[GGA-PBEsol] Mg10ZnPb in P-62m, -0.75% biaxial strain in the (0001) plane: strain along the (0001) plane normal = 0.619 %
[GGA-PBEsol] YSc2InN4 in R3m, -1.2% biaxial strain in the (0001) plane: strain along the (0001) plane normal = 0.649 %
[GGA-PBEsol] HfZrTiN3 in P3m1, -3% biaxial strain in the (0001) plane: strain along the (0001) plane normal = 2.577 %
[GGA-PBEsol] Hg7ZnSe3Te5 in R3m, No. 160, +2.25% (0001) biaxial strain: strain along the (0001) plane normal = -1.790 %
[PBE+D3(BJ)] tungsten disulphide (WS2) in P63/mmc, No. 194, +1.6% (0001) biaxial strain: strain along the (0001) plane normal = -0.507 %
[GGA-PBEsol] W4MoN5 in P-6m2, No. 187, +0.8% (0001) biaxial strain: strain along the (0001) plane normal = -0.669 %
[LDA] HfTiTaN3 in P-3m1, No. 164, -0.75% (0001) biaxial strain: strain along the (0001) plane normal = 0.689 %
[GGA-PBE] Ga4Al2N5P in P3m1, No. 156, +2.4% (0001) biaxial strain: strain along the (0001) plane normal = -1.228 %
[GGA-PBE] Li2TaNbO6 in R3, No. 146, -1.5% (0001) biaxial strain: strain along the (0001) plane normal = 0.464 %
[GGA-PBEsol] InGaAl2P4 in P3m1, No. 156, +1.5% (0001) biaxial strain: strain along the (0001) plane normal = -0.719 %
[rev-vdW-DF2] Mo2SSe2Te in P3m1, No. 156, +0.5% (0001) biaxial strain: strain along the (0001) plane normal = -0.224 %
[GGA-PBEsol] GaAl6N7 in R3m, No. 160, -1.5% (0001) biaxial strain: strain along the (0001) plane normal = 0.581 %
[GGA-PBEsol] YSc2In3N6 in P3m1, No. 156, +2% (0001) biaxial strain: strain along the (0001) plane normal = -1.141 %
[PBE+D3(BJ)] beta-gallium(II) selenide in P63/mmc, No. 194, +2% (0001) biaxial strain: strain along the (0001) plane normal = -1.144 %
[GGA-PBEsol] GeSi6 in R3m, No. 160, +2% (0001) biaxial strain: strain along the (0001) plane normal = -0.854 %
[PBE+D3(BJ)] Pt3S2Se4 in P3m1, +1% biaxial strain in the (0001) plane: strain along the (0001) plane normal = -1.448 %
[r2SCAN+rVV10] PbSi3C3Sn in P3m1, No. 156, -1.6% (0001) biaxial strain: strain along the (0001) plane normal = 0.164 %
[GGA-PBE] CoCu5Sn6 in R-3, No. 148, +1.5% (0001) biaxial strain: strain along the (0001) plane normal = -1.158 %
[r²SCAN] TiNbRu4Al2 in R-3m, +0.5% biaxial strain in the (0001) plane: strain along the (0001) plane normal = -0.429 %
[r2SCAN+D3(BJ)] TaWS2Se2 in P-6m2, No. 187, +3% (0001) biaxial strain: strain along the (0001) plane normal = -0.914 %
[GGA-PBE] HfTi6C7 in R-3m, No. 166, -3% (0001) biaxial strain: strain along the (0001) plane normal = 1.720 %
[rev-vdW-DF2] SnBi4Te7 in P-3m1, No. 164, +0.75% (0001) biaxial strain: strain along the (0001) plane normal = -0.865 %
[GGA-PBE] MgCdZn2O4 in R3m, No. 160, -0.75% (0001) biaxial strain: strain along the (0001) plane normal = 0.552 %
[PBE+D3(BJ)] ZrSnSSe3 in P3m1, +2% biaxial strain in the (0001) plane: strain along the (0001) plane normal = -1.254 %
[GGA-PBEsol] Hf2ZrMoN4 in P3m1, No. 156, -2% (0001) biaxial strain: strain along the (0001) plane normal = 1.307 %
[PBE+D3(BJ)] W2Mo2S3Se5 in P3m1, No. 156, +0.75% (0001) biaxial strain: strain along the (0001) plane normal = -0.282 %
[GGA-PBEsol] ilmenite LN, +1.2% (0001) biaxial strain: strain along the (0001) plane normal = -0.351 %
[PBE+D3(BJ)] Mo3TaS6Se2 in P3m1, No. 156, -4.5% (0001) biaxial strain: strain along the (0001) plane normal = 1.556 %
[r²SCAN] PtHgIn in P3m1, -3.6% biaxial strain in the (0001) plane: strain along the (0001) plane normal = 5.885 %
[GGA-PBE] nickel monoaluminide (NiAl) in R-3m, No. 166, +1.6% (0001) biaxial strain: strain along the (0001) plane normal = -0.812 %
[GGA-PBEsol] CdZnO2 in P3m1, -0.75% biaxial strain in the (0001) plane: strain along the (0001) plane normal = 0.726 %
[GGA-PBEsol] CuPt-ordered InGaSb2, +0.75% (0001) biaxial strain: strain along the (0001) plane normal = -0.424 %